With the study of a defect (r2SCAN+rVV10, against HSE06's band edges), we obtain for a P monovacancy in CaMg₂P₂ in P-3m1 a formation energy of the defect with the Fermi level at mid-gap, under growth conditions that favour it of 1.01 eV.
With the study of a defect (r2SCAN, against HSE06's band edges), we obtain for interstitial Li in MgBe2P2 in P-3m1 a formation energy of the defect with the Fermi level at mid-gap, under growth conditions that favour it of 0.90 eV.